{"formula": "UPdSb2", "sg": "P4/nmm, tetragonal", "xc": "HSE12", "density of states within about 0.4 eV of the Fermi level [states/eV per atom]": 0.342, "largest spin moment on one atom [μB]": 2.000}
{"formula": "LaSiBi2", "sg": "P4/mmm, tetragonal", "case": "keeping the LaGeBi2 lattice", "xc": "r2SCAN", "elastic constant C44 [GPa]": 24.70, "Poisson's ratio (Hill average)": 0.337, "longitudinal speed of sound in a polycrystal [km/s]": 3.108, "transverse speed of sound in a polycrystal [km/s]": 1.540, "elastic Debye temperature [K]": 168.8}
{"formula": "carbon dioxide", "sg": "P4_2/mnm, tetragonal", "case": "external pressure of 2 GPa", "xc": "LDA", "mean electron effective mass [m_e]": 0.80}
{"formula": "Co4Al3Ni", "sg": "Immm, orthorhombic", "case": "keeping the Co4Pt3Ni lattice", "xc": "r2SCAN", "net magnetic moment [μB/atom]": 0.79}
{"formula": "lanthanum copper oxysulfide", "sg": "P4/nmm, tetragonal", "xc": "SCAN+rVV10", "mean electron effective mass [m_e]": 0.59}
{"formula": "In3Ga4PAs6", "sg": "R3m, rhombohedral", "xc": "PET-OMat-S (machine-learned potential)", "formation energy [eV/atom]": -0.26}
{"formula": "GaTeS", "sg": "P2_1/c, monoclinic", "xc": "r2SCAN", "volume [Å³/atom]": 24.8}
{"formula": "Ag2CoSnS4", "sg": "I-4", "case": "+0.5% biaxial strain in the (001) plane", "xc": "MACE-MPA-0 (machine-learned potential)", "energy relative to the unstrained cell [meV/atom]": 0.154, "mean in-plane stress, positive in tension [GPa]": 0.213}
{"formula": "Ag2CuAl", "sg": "P4/mmm, tetragonal", "xc": "HSE06", "remark": "doubtful: it relaxed to a cell whose proportions differ from the given one's by over 8%", "lowest optical phonon at the zone centre (negative if imaginary) [cm⁻¹]": 87.31}
{"formula": "ordered In0.625Ga0.375Se", "sg": "P3m1, trigonal", "case": "under uniaxial strain of +1% in the [11-20] direction", "xc": "LAK", "calculated smallest direct gap [eV]": 1.156}
{"formula": "CrAlF6", "sg": "P4/mmm, tetragonal", "case": "P4/mmm atomic arrangement with 33% mixed pairs", "xc": "HISS", "largest spin moment on one atom [μB]": 2.545}
{"formula": "RbScGaF7", "sg": "Immm", "xc": "SevenNet-l3i5+D3(BJ) (machine-learned potential)", "formation energy [eV/atom]": -3.27}